NbZrN₂ (P4/mmm), -3% biaxial strain in the (001) plane by r²SCAN => density of states within about 0.2 eV of the Fermi energy 0.367 states/eV per atom, mean carrier speed at the Fermi energy 9.440 10⁵ m/s
ReSSe (P6₃mc) by PBE+D3(BJ) => density of states within about 0.2 eV of the Fermi energy 0.725 states/eV per atom
face-centered cubic Ru by GGA-PBEsol => density of states within about 0.2 eV of the Fermi energy 1.052 states/eV per atom, mean carrier speed at the Fermi energy 6.941 10⁵ m/s, Voigt–Reuss–Hill shear modulus 207.7 GPa, E_VRH 518.3 GPa, elastic stiffness coefficient c11 524.0 GPa, elastic stiffness coefficient c12 252.1 GPa [experimental value: Ru (cph, P63/mmc): Young's modulus = 417 GPa; Ru (hcp, P63/mmc): shear modulus = 170 GPa (298 K, annealed)]
MoGeSi (Cmmm), -2.4% uniaxial strain along [001] by optB88-vdW => density of states within about 0.2 eV of the Fermi energy 0.166 states/eV per atom
Nb₂VCN₂ (P3m1) by GGA-PBEsol => density of states within about 0.2 eV of the Fermi energy 0.485 states/eV per atom, direction-averaged Drude plasma frequency 3.511 eV, intraband plasma frequency ωp (E ∥ ab) 4.044 eV, ωp ∥ c 2.066 eV, directionally averaged resistivity–mean free path product 13.52 10⁻¹⁶ Ω m², ab-plane ρ × λ 10.53 10⁻¹⁶ Ω m²
CuO (P4₂/mmc), on the lattice of AgO by GGA-PBE => density of states within about 0.2 eV of the Fermi energy 0.616 states/eV per atom, mean carrier speed at the Fermi energy 2.765 10⁵ m/s
Pt₃SSe₅ (P3m1), +2% biaxial strain in the (0001) plane by rVV10 => density of states within about 0.2 eV of the Fermi energy 0.216 states/eV per atom
PbMgPt (Imma) by LDA => density of states within about 0.2 eV of the Fermi energy 0.341 states/eV per atom
ZrIr4Zn (F-43m), at 6 GPa by GGA-PBE => density of states within about 0.2 eV of the Fermi energy 0.758 states/eV per atom
tetragonal TiH₂ by LDA => density of states within about 0.2 eV of the Fermi energy 0.384 states/eV per atom, mean carrier speed at the Fermi energy 2.443 10⁵ m/s
TaNbMo2As4 (Pm), -3.6% biaxial strain in the (001) plane, other dimensions held by GGA-PBE => density of states within about 0.2 eV of the Fermi energy 0.549 states/eV per atom, strain energy 49.95 meV per atom, mean in-plane stress (negative in compression) -13.86 GPa
AgPO₂ (P4mm) by LDA => density of states within about 0.2 eV of the Fermi energy 0.123 states/eV per atom
VMoS₃Te (P3m1) by r²SCAN => density of states within about 0.2 eV of the Fermi energy 0.266 states/eV per atom, spin polarization around the Fermi energy -61.54 %, largest atomic spin magnetic moment 0.840 Bohr magnetons
PtCu (Pmmn) by GGA-PBEsol => density of states within about 0.2 eV of the Fermi energy 0.798 states/eV per atom, mean carrier speed at the Fermi energy 3.545 10⁵ m/s, direction-averaged Drude plasma frequency 5.531 eV, directionally averaged resistivity–mean free path product 8.094 10⁻¹⁶ Ω m²
Ga₂HfCo₂ (I4/mmm), +2% uniaxial strain along [001] by GGA-PBE => density of states within about 0.2 eV of the Fermi energy 0.586 states/eV per atom
Mo₆TaTi (P4/mmm), +1% uniaxial strain along [100] by SCAN => density of states within about 0.2 eV of the Fermi energy 0.546 states/eV per atom
Ni₃PdSi₂ (P3̄m1), at 4.5 GPa by optB86b-vdW => density of states within about 0.2 eV of the Fermi energy 0.536 states/eV per atom
TaZrNbS₆ (P3m1) by r²SCAN => density of states within about 0.2 eV of the Fermi energy 0.265 states/eV per atom
SnHgN₂ (R3m), +1.2% uniaxial strain along [11-20] by revPBE => density of states within about 0.2 eV of the Fermi energy 0.244 states/eV per atom, mean carrier speed at the Fermi energy 1.921 10⁵ m/s, strain energy 0.398 meV per atom, uniaxial normal stress (compression negative) 0.686 GPa
SiC (P-6m2) by RPBE => density of states within about 0.2 eV of the Fermi energy 0.290 states/eV per atom, mean carrier speed at the Fermi energy 10.82 10⁵ m/s
RhCo3 (Cmmm) by revPBE => density of states within about 0.2 eV of the Fermi energy 1.285 states/eV per atom, spin polarization around the Fermi energy -60.99 %, largest atomic spin magnetic moment 1.842 Bohr magnetons
NbWP₂Br₂ (P6̄m2) by LDA => density of states within about 0.2 eV of the Fermi energy 0.712 states/eV per atom
NbTa₂HfC₄ (I4/mmm) by LDA => density of states within about 0.2 eV of the Fermi energy 0.292 states/eV per atom
Ni₃Ru₅ (Pmm2) by GGA-PBEsol => density of states within about 0.2 eV of the Fermi energy 1.206 states/eV per atom